Simulation summary

zinc-blende boron nitride, Mg_B–Mg_B pair, charge 0, S = 1, approximately C2v symmetry
functional: DD-PBE0 on HSE06 geometries
remark: probably depends on the cell's size
total spin population on the B atoms: -0.04 electrons
total spin population on the Mg atoms: 0.05 electrons
total spin population on the N atoms: 1.99 electrons